First-principles data

SCAN run on Cr1 O9 Re2 (space group P4/mmm), on the lattice of WRe2O9 (remark: doubtful) finished: DOS within ~0.4 eV of E_F = 0.249 states/eV per atom
LAK run on polarite (BiPd), +1.5% uniaxial strain along [100], other dimensions held finished: DOS within ~0.4 eV of E_F = 0.448 states/eV per atom
vdW-DF run on Co6 Cu1 Rh1 Ta4 (space group Cm) finished: DOS within ~0.4 eV of E_F = 1.279 states/eV per atom, spin polarization near the Fermi level = -7.56 %, maximum local spin moment = 0.842 μ_B
LDA run on Co1 Fe2 Pt1 (space group Amm2), +3% uniaxial strain along [001] finished: DOS within ~0.4 eV of E_F = 1.104 states/eV per atom, spin polarization near the Fermi level = -46.75 %, maximum local spin moment = 2.703 μ_B
PBE run on Zr10SiAsSb6 (space group P-31m), +1% uniaxial strain along [0001] finished: DOS within ~0.4 eV of E_F = 0.489 states/eV per atom
SCAN run on ordered V₅Sn₁.₅Si₁.₅ (space group P6̄2m), -2.4% biaxial strain in the (10-10) plane finished: DOS within ~0.4 eV of E_F = 0.726 states/eV per atom
PBE+D3 run on Al1 Ga1 N1 P1 (space group Pc) finished: DOS within ~0.4 eV of E_F = 0.069 states/eV per atom
PBEsol run on ordered Hf₀.₅Zr₀.₅Si (space group P2₁/c) finished: DOS within ~0.4 eV of E_F = 0.291 states/eV per atom
PBE+D3(BJ) run on Ag1 Cu2 Sb1 (space group P3m1) finished: DOS within ~0.4 eV of E_F = 0.371 states/eV per atom
TPSS run on C6 Ta4 W1 Zr1 (space group P3m1) finished: DOS within ~0.4 eV of E_F = 0.317 states/eV per atom
PBE run on spinel mercury chromium sulfide, +1.5% uniaxial strain along [001] finished: DOS within ~0.4 eV of E_F = 0.049 states/eV per atom, spin polarization near the Fermi level = 39.99 %, maximum local spin moment = 3.029 μ_B; vs experimental value: unstrained HgCr2S4 (Fd-3m): ordered moment = 2.71 μB (for Cr, 4.2 K)
PBE+U run on Hf1 S8 Ti1 Zr2 (space group Pmm2) (remark: doubtful) finished: DOS within ~0.4 eV of E_F = 0.304 states/eV per atom, spin polarization near the Fermi level = 34.62 %